Simulation summary

Calculations on Cs1 Mo1 N3 O11 (C2) with r²SCAN (remark: signs depend on the cell's orientation) yield an e14 component of the piezoelectric stress tensor of 0.02 C/m2, an e16 component of the piezoelectric stress tensor of 0.02 C/m2, an e21 component of the piezoelectric stress tensor of 0.10 C/m2, an e22 component of the piezoelectric stress tensor of 0.07 C/m2, an e23 component of the piezoelectric stress tensor of 0.07 C/m2 and an e25 component of the piezoelectric stress tensor of -0.01 C/m2.

With r²SCAN, we obtain for Al1 N1 O1 Sr1 (Pca2_1) (remark: signs depend on the cell's orientation) an e15 component of the piezoelectric stress tensor of -0.32 C/m2, an e24 component of the piezoelectric stress tensor of -0.41 C/m2, an e31 component of the piezoelectric stress tensor of -0.55 C/m2, an e32 component of the piezoelectric stress tensor of -0.63 C/m2 and an e33 component of the piezoelectric stress tensor of 0.76 C/m2.

Calculations on SrTi2O5 (C2) with r²SCAN (remark: signs depend on the cell's orientation) yield an e14 component of the piezoelectric stress tensor of 0.00 C/m2, an e16 component of the piezoelectric stress tensor of 0.06 C/m2, an e21 component of the piezoelectric stress tensor of 0.23 C/m2, an e22 component of the piezoelectric stress tensor of 2.28 C/m2, an e23 component of the piezoelectric stress tensor of 0.10 C/m2 and an e25 component of the piezoelectric stress tensor of -0.02 C/m2.

Calculations on Cd1 Te4 Zn3 (P-43m) with r2SCAN+rVV10 and r2SCAN (remark: signs depend on the cell's orientation) yield an e14 component of the piezoelectric stress tensor of -0.01 C/m2.